## AlN, Ag_Al center, net charge: +1, number of unpaired electrons: 3
PBEsol results
remark: from a small supercell, whose images affect the defect strongly
distance from Ag to N (the 3 nearest N): 2.10 Å
stretching force constant between Ag and N (the 3 nearest N): 6.0 eV/Å²
distance from Ag to N (the 4th nearest N): 2.12 Å
stretching force constant between Ag and N (the 4th nearest N): 5.3 eV/Å²